Simulation summary

gas-phase ligand exchange between InHCl₂ and BH₃ to form InH₂Cl and BH₂Cl by collision-limit rate theory on r²SCAN-D4//ωB97X-D3(BJ) (remark: not checked against measurements; no saddle was found, and the real rate may be far lower) → upper bound on log10(k_∞/cm³ molecule⁻¹ s⁻¹) at 100 °C -9.8, upper bound on log10(k_∞/cm³ molecule⁻¹ s⁻¹) at 200 °C -9.6, upper bound on log10(k_∞/cm³ molecule⁻¹ s⁻¹) at 300 °C -9.5, upper bound on log10(k_∞/cm³ molecule⁻¹ s⁻¹) at 400 °C -9.4